First-principles data

ωB97M-V//ωB97X-D3(BJ) run on the gas-phase dissociative ionization e⁻ + RhCp(vtms)(CO) → RhCp(CO)⁺ + SiMe3(vinyl) + 2 e⁻, vtms: vinyltrimethylsilane (remark: not checked against measurements) finished: thermochemical threshold energy at 0 K = 8.71 eV
DD-PBE0 on HSE06 geometries run on β-Ga2O3, nearest-neighbor Ti_{Ga}–Li_{Ga} pair, charge +1, spin 1, on the Ga site with 4 O at a mean 1.84 Å and the Ga site with 6 O at a mean 2.00 Å, about C1 symmetry, nucleus: Ga with 4 O at 1.82 to 1.89 Å, 4.73 Å from the atom with the most spin (remark: the isotropic part lacks core polarization) finished: isotropic ⁶⁹Ga hyperfine coupling a = -39.0 MHz, axial ⁶⁹Ga hyperfine coupling b (A∥ = a + 2b) = 0.74 MHz
RPBE at r2SCAN's lattice run on wurtzite GaN, nearest-neighbor Ga_{i}–B_{Ga} pair, charge 0, Cs symmetry, local vibrational mode: the 2nd highest of 4, mostly of atoms other than the defect's B finished: harmonic wavenumber = 766 cm-1
binary-encounter-Bethe (BEB) theory on G0W0 levels//ωB97X-D3(BJ) run on gaseous MoO(NMe2), name: (dimethylamido)oxomolybdenum (remark: not checked against measurements) finished: total electron-impact ionization cross section at 8 eV = 0.0783 Å², total electron-impact ionization cross section at 10 eV = 0.677 Å², total electron-impact ionization cross section at 12 eV = 1.53 Å², total electron-impact ionization cross section at 15 eV = 3.30 Å², total electron-impact ionization cross section at 20 eV = 6.61 Å², total electron-impact ionization cross section at 30 eV = 11.2 Å²
PBEsol ΔSCF on r2SCAN+rVV10 geometries run on pristine W(110), surface W atom (bonded to 10 W, and to Cl of the adsorbate; level with the adsorbate-free surface's top heavy atom; one of 4 alike) beside the adsorbed product of the step WCl4* → WCl3* + Cl* (earlier: WCl5 dissociates at its bond to Cl), at a coverage of 0.88/nm² (remark: its lab check passed, but had no case like this; the product may have lower forms) finished: core-level W 4f7/2 binding energy (from the Fermi level, calibrated to one measured line) = 31.23 eV, core-level W 4f7/2 binding-energy shift (relative to the substrate's own line) = -0.16 eV
r2SCAN ΔSCF on r2SCAN+rVV10 geometries run on hydrogen-passivated Si(100)-2×1 surface with a single H on every dimer atom, C atom (in C5H12CuNO; bonded to 3 H and N; one of 2 alike) of the adsorbed product of the step Si-H* + Cu(dmap)2 → Si-Cu(dmap)* + Hdmap (dmap = 1-dimethylamino-2-propoxo), at a coverage of 0.85/nm² (remark: its lab check passed, but had no case like this; the product may have lower forms) finished: core-level C 1s binding energy (from the vacuum level of the adsorbate-free surface, calibrated to one measured line) = 290.64 eV
r2SCAN on HSE06 geometries run on 3C-SiC, nearest-neighbor B_{C}–Al_{Si} pair, 3C polytype, charge -1, spin 1/2, about C3v symmetry, nucleus: Si with 3 C at 1.89 to 1.91 Å and 1 B at 1.91 Å, 1.91 Å from the atom with the most spin, mean of 3 alike (remark: the isotropic part lacks core polarization) finished: isotropic ²⁹Si hyperfine coupling a = 19.0 MHz, axial ²⁹Si hyperfine coupling b (A∥ = a + 2b) = -1.57 MHz
r2SCAN-D4//ωB97X-D3(BJ) run on product complex of the gas-phase reaction Mo(N(CH3)2)4 + Si(NH2)4 → Mo(NHSi(NH2)3)(N(CH3)2)3 + HN(CH3)2, singlet; second reactant: a molecular model of an amino group; surface modeled: silicon nitride (remark: not checked against measurements) finished: enthalpy at 298 K relative to the separated reactants = -18.0 kJ/mol
DFT (PBEsol) run on one Ir adatom on strained Pt(111) (ε_xx = ε_yy = +3%) (remark: the same calculation in r2SCAN+rVV10 missed its lab check on metal adatoms; functionals disagree on its spin) finished: adsorption energy from the free atom (negative if bound) = -6.310 eV
RPBE on r2SCAN geometries run on Mo (space group Im-3m), bismuth diffusion via vacancies, substitutional on the Mo site, paired with V_Mo (remark: the same calculation in r2SCAN missed its lab check on differences between solutes) finished: activation energy of diffusion with equilibrium vacancies = 3.61 eV, activation energy of diffusion at a fixed vacancy concentration = 0.82 eV
DD-r2SCAN run on alpha-quartz SiO2 (space group P3221), P on Si's site next to a vacancy of Si, in its lowest form at each charge (remark: depends on the cell's size; not checked against measurements) finished: transition level above valence band (+1/0) = 4.33 eV, pressure coefficient of the transition level's height above the valence band (+1/0) = 34 meV/GPa, pressure coefficient of the transition level's depth below the conduction band (+1/0) = 95 meV/GPa
BEEF-vdW on rev-vdW-DF2 geometries run on pristine Cu(110), ordered monolayer of the phosphonic acid C6H7O3P (R-PO(OH)2 → RPO3H* + ½ H2, R = phenyl), areal density 3.19 nm⁻², 2-molecule supercell (remark: not checked against measurements; a thicker slab binds a little more weakly) finished: reaction energy per molecule (from the uncoated surface and the gas, negative if favourable) = -1.65 eV
HISS run on O at an interstitial site in low-density amorphous InGaZnO4, ρ = 5.53 g cm⁻³, at a site where it rests at charge 0 as a peroxide ion, with O bonded to Zn at 2.00 Å, Ga at 2.05 Å, In at 2.38 Å, and O bonded to Zn at 1.97 Å, Zn at 2.11 Å, Fermi level at the conduction band minimum, against ½O2 (remark: a learned potential made the glass; not checked against measurements, and a related check on crystals missed; a single hole may be bound too weakly; one site in one model; includes a lasting rearrangement of the glass) finished: formation energy (charge -1) = -0.40 eV
harmonic transition-state theory on RPBE//rev-vdW-DF2 run on the reaction Al(C2H5)3* → Al(C2H5)2* + C2H5* on Al/Rh-terminated RhAl(110) precovered with 15.8 Rh per nm², 1.01 nm² cell (remark: an adsorbed state may be short-lived; it may split as it lands; may be too fast, as any rise to the separated fragments isn't counted) finished: log10 of the forward rate constant in s⁻¹ (200 °C) = 12.1, log10 of the forward rate constant in s⁻¹ (300 °C) = 12.2, log10 of the forward rate constant in s⁻¹ (400 °C) = 12.3
r2SCAN+rVV10 run on HfO2:Lu (Pca2₁, 6.25% cation-site substitution, 1.56% of O sites vacant for charge balance), (111) film, 0% epitaxial strain, one Hf30Lu2O63 SQS supercell (remark: not checked against measurements) finished: mean static permittivity (at fixed strain) = 20.7, static permittivity normal to the film (at fixed strain) = 20.5, mean optical permittivity = 4.67, static permittivity along the long axis a (at fixed strain) = 18.5, static permittivity along b (at fixed strain) = 22.1, static permittivity along the polar axis c (at fixed strain) = 21.6
one-shot HSE06 on r2SCAN+rVV10 orbitals and geometries run on (110) slab in vacuum with 10 cation layers cleaved from bulk rock-salt AlN (space group Fm-3m), 2×2 supercell, 2 HF adsorbed on each surface per 46 Å² cell (remark: not checked against measurements; sensitive to the arrangement of H; the k-mesh can miss a band edge) finished: ionisation energy (mean of both faces) = 5.62 eV, electron affinity (mean of both faces) = 2.10 eV, computed band gap (counting any surface states) = 3.52 eV
r2SCAN meta-GGA run on amorphous oxide with a metal composition of In:Ga:Zn = 5:1:3, O atom (of a hydroxyl; neighbours Zn at 2.02 Å (which has 4 O), Zn at 2.03 Å (4 O), Zn at 2.08 Å (4 O); H at 0.997 Å; 1.0 Å from the defect) at interstitial H (charge +1; as a hydroxyl; nearest metals Zn at 2.3 Å, Zn at 2.4 Å, Zn at 2.6 Å, In at 2.8 Å and Zn at 3.0 Å) (remark: such values missed their lab check; a learned potential made the glass) finished: quadrupole coupling C_Q of ¹⁷O = -3.95 MHz, field-gradient asymmetry η = 0.58
HSE06 hybrid DFT run on monoclinic ZrO2 (space group P21/c), nearest-neighbor Sc_{Zr}–N_{O} pair, lowest-energy configuration for each charge state (remark: the pair may not be bound; not checked against measurements) finished: lowest principal value of the elastic dipole (positive if it expands the crystal) (charge -2, Fermi level at the valence band top) = -1.4 eV, middle principal value of the elastic dipole (positive if it expands the crystal) (charge -2, Fermi level at the valence band top) = 1.3 eV, highest principal value of the elastic dipole (positive if it expands the crystal) (charge -2, Fermi level at the valence band top) = 9.1 eV
HSE06 hybrid DFT run on SiO2 on (111) silicon, Si atom (bonded to 3 Si at 2.33 Å; 0.0 Å from the defect's centre; 1.1 Å into the Si from the interface) at a Si dangling bond (backed by three Si, a centre of the Pb family) (charge 0; spin moment 1 μB; 1.1 Å into the Si from the interface) in a stack (remark: one small model of the interface) finished: intrinsic-atomic-orbital (IAO) charge of Si (ground state) = 0.00 e
HSE06 hybrid DFT run on hafnium zirconium oxide HfZrO4 (space group Pc), Ta_{Hf} center, total magnetic moment 2 μB for q = -1 and 1 μB for q = -2 (remark: one charge is never the lowest (negative U); such values missed their lab check) finished: relaxation energy (charge -1, from the geometry of charge -2) = 1.59 eV, Huang Rhys factor (charge -1, from the geometry of charge -2) = 64, effective phonon energy (charge -1, along the -1/-2 configuration coordinate) = 22 meV, effective phonon energy (charge -2, along the -1/-2 configuration coordinate) = 22 meV
r2SCAN meta-GGA run on As vacancy plus H close to the interface between Al2O3 and the cation-terminated (001) face of In0.5Ga0.5As, 2.0 Å below interface 1 on the In0.5Ga0.5As side, top Al2O3/cation-terminated In0.5Ga0.5As(001) interface (remark: one site in one model; one charge is only metastable; the passivant doesn't stay bonded at the defect; includes a wider rearrangement of the stack; the same calculation in HSE06 missed its lab check) finished: transition level above valence band of In0.5Ga0.5As (0/-2) = 1.08 eV
optB86b-vdW on r2SCAN geometries run on ZrC (space group Fm-3m), Sb on C's site, rich limits set by the pure elements or spontaneous vacancies, ignoring other compounds (remark: not checked against measurements) finished: solution energy (Zr-rich, Sb from bulk Sb) = 3.91 eV, solution energy (C-rich, Sb from bulk Sb) = 5.10 eV
r2SCAN+rVV10 run on a 3-atom Ta cluster on hydroxylated monoclinic HfO2(-111), with 2.3 terminal OH and 2.3 bridging OH per nm², lowest form found, including any reaction with the surface (remark: this method missed its lab check; it reacts with the surface, and a lower structure may well be missing) finished: energy per atom relative to the bulk metal = 2.03 eV, binding energy per atom against free atoms (positive if bound) = 6.28 eV
r2SCAN+rVV10 run on Ge(111), with one H on each top Ge atom, etch step (*Ge)Ge(OH)3 + HF(g) → *GeH + GeF(OH)3(g) (HF breaking the last Ge-Ge back bond; once the site has reacted with 2 H2O), 1.25 nm² cell (remark: not checked against measurements; may include the relief of strain in an etched pit) finished: reaction energy (from the separated reactants to the separated products) = -0.26 eV, reaction energy (from the separated reactants to the adsorbed products, before desorption) = -0.73 eV, desorption energy of the gaseous product = 0.48 eV
LAK on r2SCAN geometries run on amorphous InGaO_x (In/Ga = 2/1), O atom (bonded to 3 In and 1 Ga; to 4 In and 1 Ga without the defect; 3.13 Å from the defect) at interstitial H (charge -1; as H on metal; nearest metals In at 1.8 Å, In at 1.9 Å, In at 2.9 Å, In at 3.0 Å and Ga at 3.7 Å) (remark: such values missed their lab check; a learned potential made the glass; usually not the lowest form at this charge) finished: quadrupole coupling C_Q of ¹⁷O = 1.83 MHz
DLPNO-CCSD(T)/CBS//B3LYP-D4 plus ωB97M-V/SMD solvation with no outer waters and a literature proton hydration energy run on reaction [Au(C5H7O2)(H2O)3]²⁺ ⇌ [Au(C5H7O2)(OH)(H2O)2]⁺ + H⁺ in aqueous solution, ligand, in any protonation state: acetylacetonate (remark: the same calculation in ωB97M-V/SMD missed its lab check; the method's mean absolute error on like measurements is 4.4 log units; a structure keeps a stray imaginary mode) finished: pKa at 25 °C = -9.9
r2SCAN meta-GGA run on amorphous GaZnO_x (Ga/Zn = 5/1), Ga atom (bonded to 4 O at 1.81 to 1.86 Å) (the lower in coupling of 2 such), defect-free, melt-quenched sample 5 (remark: such values missed their lab check; a learned potential made the glass) finished: quadrupole coupling C_Q of ⁷¹Ga = -10.9 MHz, field-gradient asymmetry η = 0.80
rev-vdW-DF2//r2SCAN+rVV10 run on SiMe3(NHSiMe3) adsorbed on fluorinated bixbyite Y2O3(111), with 3.1 bridging F per nm², not dissociated, surface concentration 0.52E14 cm-2 (remark: not checked against measurements) finished: adsorption energy (negative if bound) = -0.92 eV
HSE06 hybrid DFT run on an N vacancy near the interface of SiO2 on the polar faces of Al0.25Ga0.75N, 5.9 Å into the Al0.25Ga0.75N from interface 2, the N face, (000-1), of Al0.25Ga0.75N against SiO2, at a site bonded to 2 Al + 2 Ga, Fermi level at the VBM of Al0.25Ga0.75N, against N2 molecules (remark: one site in one model; not checked against measurements) finished: formation energy (charge +1) = 1.65 eV, formation energy (charge 0) = 4.93 eV, formation energy (charge -1) = 8.37 eV
r2SCAN ΔSCF on HSE06 geometries run on SiO2 on InGaZnO4 (both amorphous), O atom (bonded to 2 Zn at 1.93 to 2.03 Å, 1 Ga at 1.95 Å and 1 In at 2.04 Å; 2.6 Å from the defect's centre; 3.4 Å into the amorphous InGaZnO4 from the interface) at an O vacancy with added Cl (charge +1; 3.3 Å into the amorphous InGaZnO4 from the interface) in a stack (remark: atoms' shifts narrowly missed their lab check; one small model of the interface; includes a wider rearrangement of the stack) finished: core-level O 1s binding-energy shift (relative to the mean line inside the amorphous InGaZnO4 without the defect) = 1.00 eV
r2SCAN+rVV10 + harmonic transition-state theory on rescaled r2SCAN geometries and vibrations run on AuAl2 intermetallic (space group Fm-3m), phosphorus diffusing interstitially, lowest-energy state has P occupying an Au site with that Au displaced, partial pressures of PH3 and H2 both 1 bar, assuming dilute solution and no compound (remark: not checked against measurements; the lowest interstitial has a host atom off its site, which may take a high barrier to reach; in the undisturbed crystal it would dissolve less, bind to vacancies more strongly and perhaps move faster; reaching this path from the most stable site may cost more) finished: log10 of the permeability in atoms/(m s) (100 °C) = -11.3, log10 of the permeability in atoms/(m s) (400 °C) = 4.4, log10 of the permeability in atoms/(m s) (800 °C) = 11.8
PBEsol on HSE06 geometries run on epi-Si0.5Ge0.5 on (001) Si with no strain relaxation, Ge vacancy (charge 0; 0.7 Å into the Si0.5Ge0.5 from the interface; nearest its centre are Si at 2.0 Å, Ge at 2.0 Å and Si at 2.1 Å) in a stack (remark: atoms' shifts narrowly missed their lab check; one small model of the interface; includes a wider rearrangement of the stack; atoms move off their sites) finished: initial-state Si 2p binding-energy shift caused by the defect (one atom 2.0 Å from the defect's centre) = 0.33 eV, initial-state Ge 2p binding-energy shift caused by the defect (one atom 2.0 Å from the defect's centre) = 0.07 eV, initial-state Si 2p binding-energy shift caused by the defect (one atom 2.1 Å from the defect's centre) = 0.37 eV, initial-state Ge 2p binding-energy shift caused by the defect (one atom 2.1 Å from the defect's centre) = 0.08 eV, initial-state Ge 2p binding-energy shift caused by the defect (one atom 3.5 Å from the defect's centre) = 0.12 eV, initial-state Si 2p binding-energy shift caused by the defect (one atom 3.6 Å from the defect's centre) = 0.29 eV